Simulation summary

PbVS<sub>2</sub> (P6<sub>3</sub>/mmc, #194), lattice fixed to that of TaPbS<sub>2</sub>
functional: DFT-r2SCAN
remark: doubtful
density of states within about 0.2 eV of the Fermi level: 0.473 states/eV per atom